DFT results

Within SevenNet-l3i5 (machine-learned potential), Lu4NO3 [Pm-3m, No. 221] is found to have a Hill-averaged shear modulus G_H of 77.59 GPa, a VRH Young's modulus of 207.4 GPa, an elastic stiffness c11 of 334.3 GPa, an elastic stiffness c12 of 150.3 GPa, an elastic stiffness c44 of 69.25 GPa and a Poisson's ratio (Voigt–Reuss–Hill average) of 0.337.
Within hybrid DFT (HSE06), Pb3MoO6 [C2/m, No. 12] (-2% (001) biaxial strain) is found to have a strong-absorption edge at α = 10 × 10⁴ cm⁻¹ of 3.137 eV, a reflectance at 589 nm of 21.21 %, a n at 589 nm of 2.708, an imaginary refractive index (589 nm) of 0.001, a n at 193 nm of 2.000 and an imaginary refractive index (193 nm) of 1.400.
TaPd6Al [P4/mmm] (+2% uniaxial strain along [001], other dimensions held) was studied in DFT (r2SCAN), where its mean density of states in a window of roughly ±0.2 eV centred on E_F equals 0.137 states/eV per atom, its elastic strain energy equals 5.230 meV/atom and its σ (uniaxial, tension positive) equals 5.515 GPa.
Within DFT (PBEsol), MgCd3SSe3 [P3m1] (-4.5% biaxial strain in the (0001) plane) is found to have a directionally averaged hole effective mass (harmonic mean) of 0.266 m_e, an elastic strain energy of 30.64 meV/atom and a mean in-plane stress σ_∥ (positive = tensile) of -4.083 GPa.
In5NAs4 [I4/mmm, No. 139] was studied in DFT (LDA), where its formation enthalpy equals 0.02 eV/atom.
Within DFT (PBEsol), ordered W0.75Mo0.25O3 [I4mm, No. 107] (ε_[100] = +1.2%, uniaxial) is found to have a median of the energy distribution of optical transitions of 4.141 eV, an elastic strain energy of 2.811 meV/atom and a σ (uniaxial, tension positive) of 5.590 GPa.
Within DFT (PBEsol), Sc3ZrAu2 [P4/mmm, No. 123] is found to have a volume per atom of 20.1 Å³ per atom.
Within DFT (PBEsol), Y2ScZn6Al6 [Fmmm, No. 69] (ε_[001] = +1.2%, uniaxial) is found to have a volume per atom of 17.6 Å³ per atom.
Pd2AuCuSn4 [P-3m1, No. 164] was studied in hybrid DFT (HSE06), where its mean density of states in a window of roughly ±0.4 eV centred on E_F equals 0.270 states/eV per atom.
Fe2Cu4SeS3 [Cm] was studied in DFT (PBEsol), where its mean density of states in a window of roughly ±0.2 eV centred on E_F equals 0.483 states/eV per atom.
Within DFT (r2SCAN), Ti5Rh3 [P4/mmm, No. 123] is found to have a mean density of states in a window of roughly ±0.2 eV centred on E_F of 0.694 states/eV per atom.
Within PBEsol+D3(BJ), cubic Mg2Ge (ε_[001] = +2%, uniaxial) is found to have a calculated band gap E_g of 0.00 eV. When unstrained Mg2Ge (Fm-3m) is measured, the band gap is 0.53 eV (300 K, indirect).